Calculated properties

* amorphous phase of InGaZnO4 (3 K/ps quench), O atom (bonded to 1 In and 3 Ga; to 1 In and 2 Ga without the defect; 2.87 Å from the defect) at an O vacancy (charge +2; the missing O was bonded to 2 In and 2 Ga; nearest metals Ga at 2.0 Å, Ga at 2.3 Å, In at 2.5 Å, In at 2.5 Å and Ga at 3.0 Å): LAK on r2SCAN geometries (remark: such values missed their lab check; a learned potential made the glass) ¹⁷O quadrupolar coupling constant C_Q -2.95 MHz